DFT results

HSE06 run on intermetallic Ru7Rh2Ni in No. 156 finished: formation energy = 0.1 eV/atom
PBEsol run on lanthanum yttrium scandium oxide (La2Y3ScO9) in No. 156 finished: formation energy = -3.5 eV/atom
TPSS run on Nb3Cr3C2N4 in P3m1 (remark: doubtful: it includes the strain energy of another functional's geometry) finished: formation energy = -0.6 eV/atom
r2SCAN run on yttrium tungsten nitride (YWN3) in No. 12 finished: formation energy = -1.2 eV/atom